Simulation summary

Formula	Space group	Theory	E<sub>f</sub> [eV per atom]
C<sub>8</sub>H<sub>3</sub>Cl<sub>2</sub>CuNO<sub>4</sub>	P2<sub>1</sub>/c	r²SCAN+rVV10	-0.33
C<sub>10</sub>H<sub>10</sub>BrO<sub>5</sub>P	P-1	r²SCAN+rVV10	-0.52